DFT results

At the GW (G₀W₀@PBE) level, hexagonal boron nitride shows a calculated bandgap energy of 5.11 eV. Experiment gives it a band gap of 6.0 eV (hexagonal).